| Compound | System | Theory | As Bader charge averaged over 4 atoms located 5.2 Å from the center of the defect [e] |
|---|---|---|---|
| zinc-blende gallium monoarsenide | Ga-on-As antisite defect next to a Ga-on-As antisite defect, defect charge of -2 | r2SCAN meta-GGA | -0.67 |